First-principles data

When La2Ni4AlSi3 (P-4m2) is calculated with r2SCAN, quasi-harmonic to first order, the r²SCAN orientation-averaged coefficient of linear thermal expansion at 300 K is 10.86 10⁻⁶/K, the r²SCAN mean coefficient of linear thermal expansion (CLTE) between 300 and 1000 K is 11.6 10⁻⁶/K, the mode-averaged Grüneisen parameter at 300 K calculated with the r²SCAN functional is 1.68 and the isochoric temperature derivative of pressure at 300 K from r2SCAN is 3.98 MPa/K.